Simulation summary

HSE06 ΔSCF on r2SCAN+rVV10 geometries run on clean Cu2O(111), surface Cu atom (bonded to O, and to Cl of the adsorbate; 0.7 Å below the adsorbate-free surface's top heavy atom; Cu-O 1.89 Å, Cu-adsorbate Cl 2.24 Å) beside reacted SiCl4 (split into Cl3Si (on Cu and O) and Cl (on Cu)), coverage 0.81 per nm² (remark: its lab check passed, but had no case like this; another termination may be more stable; the surface is metastable, as it has a lower form; includes a rearrangement of the slab; other products may be lower; less sure for a transition metal in a compound) finished: binding energy offset of the copper 2p3/2 photoemission peak from the substrate's own peak = 0.49 eV